Simulation summary

Task: estimate the EAM (force field) result for Cu5Co3 (space group P-6m2).
Answer: volume 12.8 Å³/atom

Q: What does DFT-PBE give for ordered MnS0.25Se0.25Te0.5 (space group R3m) (remark: doubtful)?
A: The density of states within about 0.2 eV of the Fermi level is 0.381 states/eV per atom and the spin polarisation near the Fermi level is -45.93 %.

Task: estimate the PBE+U result for MnCu6O4 (space group P42/nmc).
Answer: energy of formation -0.74 eV/atom

Task: estimate the GFN1-xTB (tight binding) result for Ge5Si3 (space group P3m1) (-1.2% uniaxial strain along [0001]).
Answer: energy relative to the unstrained cell 1.300 meV/atom and uniaxial stress, positive in tension -1.484 GPa

Q: What does DFT-PBEsol give for PtRuMn6N2 (space group P4/mmm) (ε_biax = +1.5% in the (001) plane) (remark: doubtful)?
A: The calculated band gap is 0.00 eV.

Q: What does RPBE give for ordered Sc0.6In0.4N (space group I4/mmm) (ε_biax = +1.5% in the (001) plane)?
A: The calculated smallest direct gap is 0.495 eV.

Task: estimate the DFT-HSE06 result for Mg3PAs (space group Cmme) (+2.4% uniaxial strain along [001]).
Answer: calculated band gap 1.04 eV

Q: What does DFT-PBE give for BaPbTi2O6 (space group I4mm) (-1% biaxial strain in the (110) plane)?
A: The energy relative to the unstrained cell is 1.151 meV/atom and the mean in-plane stress, positive in tension is -1.094 GPa.